Simulation summary

a free-standing (101) film of 6 cation layers cut from tetragonal (P42/nmc) ZrO2, indexed on a 3.6 × 3.6 × 5.2 Å cell, bare, doped with 1 Ba for Zr and 1 O vacancy per 45 Å² cell, dopants in the middle layers; one-shot HSE06 on r2SCAN+rVV10 orbitals and geometries (remark: not checked against measurements; includes the doped film's leaving its phase); solution energy per Ba, taking up rock-salt BaO and giving off monoclinic ZrO₂ 0.319 eV per Ba